r2SCAN+DMFT at 600 K with no U on the anions run on N2 Sc1 Ti1 (space group P4/mmm), double counting: following, bands: r2scan, kelvin: 600, wavelength: 633 finished: energy gap of the paramagnetic phase in the DMFT optical-response calculation = 0.0 eV, R(633 nm) from DMFT = 19 %, α_DMFT(λ = 633 nm) = 20.3 per μm, DMFT optical spectral weight below 0.5 eV relative to band theory = 92 %, DMFT solar absorptance of a flat metal surface = 47 %, visible light transmittance of a 10 nm film (DMFT) = 73 %
r2SCAN+DMFT at 600 K with no U on the anions run on MgNi2O4 (space group Fd-3m), double counting: following, bands: r2scan, kelvin: 600, wavelength: 5000 finished: energy gap of the paramagnetic phase in the DMFT optical-response calculation = 0.0 eV, R(5000 nm) from DMFT = 80 %, α_DMFT(λ = 5000 nm) = 19.9 per μm, DMFT optical spectral weight below 0.5 eV relative to band theory = 50 %, DMFT solar absorptance of a flat surface = 71 %, visible light transmittance of a 10 nm metal film (DMFT) = 54 %